DFT results

GaSc2P (space group Cmcm, #63) (-0.5% biaxial strain in the (001) plane) was studied in DFT (r2SCAN), where its lowest q = 0 optical phonon frequency ν_opt (minus sign if imaginary) equals 83.08 cm^-1.
Within DFT (PBEsol), Pd4Te7Se (space group P3m1) is found to have a v_L (polycrystal) of 3.584 km s⁻¹, a transverse sound velocity v_t of the polycrystalline aggregate of 1.826 km s⁻¹ and a Debye temperature derived from elastic moduli of 213.3 K.
Within DFT (PBEsol), CaCd2C3N6 (space group C2/m) (remark: doubtful: it relaxed to a cell whose proportions differ from the given one's by over 8%) is found to have a v_L (polycrystal) of 5.466 km s⁻¹, a transverse sound velocity v_t of the polycrystalline aggregate of 2.357 km s⁻¹ and a Debye temperature derived from elastic moduli of 333.4 K.
Ti3VC2N2 (space group P4/mmm, #123) was studied in DFT (PBEsol), where its cell volume per atom equals 9 Å3/atom.
Within hybrid DFT (HSE06), WMoGe4 (space group Cmmm, #65) (remark: without LO-TO splitting) is found to have a top zone-centre optical mode of 280 cm^-1.
CuAg2GeS4 (space group I-4, #82) was studied in vdW-DF2, where its theoretical bandgap equals 0.0 eV.
Zn4MoZr (space group F-43m, #216) was studied in DFT (PBEsol), where its bulk elastic modulus equals 151 GPa.
AlLu2CaO (space group P4/mmm, #123) was studied in DFT (PBEsol), where its elastic stiffness c33 equals 150.3 GPa, its elastic stiffness c44 equals 56.59 GPa, its direction-averaged ω_p equals 3.481 eV, its in-plane Drude plasma frequency equals 3.543 eV, its bare c-axis plasma frequency ω_p,c equals 3.355 eV and its direction-averaged ρλ equals 19.12 10⁻¹⁶ Ω m².
Within PET-MAD-S 1.6 (machine-learned potential), HgK2SiSe4 (space group I-42m, #121) is found to have a formation enthalpy of -0.9 eV per atom.
InGeBiS (space group P3m1, #156) was studied in PET-OMAD-S+D3(BJ) (machine-learned potential), where its formation enthalpy equals -0.2 eV per atom.
AlV6Sb (space group Pm-3, #200) was studied in AM05, where its average DOS within approximately ±0.2 eV of the Fermi level equals 1.618 states/eV per atom.
Ni5Au (space group Cmmm, #65) was studied in DFT-LDA, where its magnetization M equals 0.4 Bohr magnetons per atom.
Within DFT (PBEsol), Be3Fe (space group P4/mmm, #123) (+0.8% uniaxial strain along [110]) (remark: not the ground state) is found to have a cell volume per atom of 8 Å3/atom.
Within SOGGA, AlGa2BN4 (space group P-42m, #111) (-0.75% biaxial strain in the (001) plane) is found to have a cell volume per atom of 9 Å3/atom.
Within PET-OMat-S (machine-learned potential), InMgCa (space group P4/nmm, #129) (at 1 GPa) is found to have a cell volume per atom of 27 Å3/atom.
RhLi2O2F (space group P-3m1, #164) was studied in hybrid DFT (HSE06), where its cell volume per atom equals 9 Å3/atom.
Sb3GaAlN5 (space group R3m, #160) was studied in DFT (r2SCAN) (remark: doubtful: two programs disagree under PBEsol), where its formation enthalpy equals 0.1 eV per atom.
AlMoTi2C2 (space group P6_3mc, #186) was studied in PET-OMat-S (machine-learned potential), where its bulk elastic modulus equals 179 GPa.
Within vdW-DF-cx, AgIrCa2C (space group P4/mmm, #123) (remark: without LO-TO splitting) is found to have a top zone-centre optical mode of 844 cm^-1.
Within r²SCAN+D3(BJ), Zn3Cd4S6Se (space group R3m, #160) (at 1 GPa) is found to have a theoretical bandgap of 1.3 eV.
ZnIn2GeN4 (space group Pm, #6) was studied in DFT (r2SCAN), where its mean Ge-site bond distance (CN = 4) equals 1.923 Å.
Within DFT (PBEsol), AlCo2FeC (space group P4/mmm, #123) (-2% biaxial strain in the (100) plane) is found to have an average DOS within approximately ±0.2 eV of the Fermi level of 0.688 states/eV per atom, a spin polarization near E_F of -23.40 %, a largest single-site spin moment (m_max) of 0.342 Bohr magnetons, an elastic strain energy of 15.77 meV per atom and an average in-plane stress (tensile positive) of -13.09 GPa.
Within rev-vdW-DF2, Cd2BeTe3 (space group P3m1, #156) is found to have a formation enthalpy of -0.3 eV per atom.
Au2ZnSiTe4 (space group I-42m) was studied in r²SCAN+D3(BJ) (remark: doubtful: it includes the strain energy of another functional's geometry), where its formation enthalpy equals -0.1 eV per atom.
Within WC, BiPtEr (space group F-43m, #216) (-2% biaxial strain in the (001) plane) (remark: doubtful: the run may have ended in a false, metastable or unconverged electronic or spin state) is found to have a magnetization M of 0.9 Bohr magnetons per atom.
Within DFT (r2SCAN), AlSnInSc (space group P-1, #2) is found to have a theoretical bandgap of 0.0 eV.
Sc3NaK2Se6 (space group Cm, #8) was studied in MACE-MPA-0+D3(BJ) (machine-learned potential), where its bulk elastic modulus equals 45 GPa.
SnInAgTa (space group Pmmm, #47) was studied in hybrid DFT (HSE06), where its average DOS within approximately ±0.2 eV of the Fermi level equals 0.562 states/eV per atom and its average v_F equals 5.112 10⁵ m/s.
Sn2MgS3 (space group Immm, #71) was studied in PET-OMAD-S (machine-learned potential), where its cell volume per atom equals 22 Å3/atom.
Within hybrid DFT (HSE06), PbNi5 (space group R32, #155) (remark: doubtful) is found to have a cell volume per atom of 13 Å3/atom.
Within DFT (PBEsol), NiCoLaP2 (space group I-4m2, #119) (-1% biaxial strain in the (001) plane) is found to have a cell volume per atom of 15 Å3/atom.
Rh2RuTi (space group P4/mmm, #123) (on the lattice of TiRuNi2) was studied in DFT (PBEsol), where its basal-plane ρ_e-ph at 300 K equals 11.45 micro-ohm cm, its phonon-limited electrical resistivity ρ_c at 300 K equals 10.14 micro-ohm cm, its dimensionless electron–phonon coupling λ_el-ph equals 0.584 and its electron mean free path λ (300 K) equals 6.012 nm.